Calculated properties

We ran r2SCAN meta-GGA on ZrNi8 (I4/mmm) (spins ferromagnetic) and found that its ΔE_f is -0.13 eV per atom.